formula  case  theory  remark  result
monoclinic ZrO2(010) between TiN(001) electrodes with 5.5 more O per nm²  added Cl atom (bonded to 5 Ti at 2.45 to 2.50 Å; in the electrode's outer plane) at Cl on N's site (in the electrode's outer plane) in a stack  r2SCAN ΔSCF  atoms' shifts narrowly missed their lab check; one small model of the interface; the oxide's binding energies are probably too high  Cl 2p3/2 XPS peak position in binding energy (EF = 0, calibrated to one measured peak) 200.31 eV
clean amorphous Al2O3  Cl atom (in ClH2Si; bonded to Si) of reacted SiH2Cl2 (split into ClH2Si (on O) and Cl (on Al)), coverage 0.90 per nm²  HSE06 ΔSCF on r2SCAN+rVV10 geometries  its lab check passed, but had no case like this; one small patch, and a learned potential made the glass; other products may be lower  Cl 2p3/2 binding energy (referenced to the vacuum level of the adsorbate-free surface, calibrated to one measured line) 205.95 eV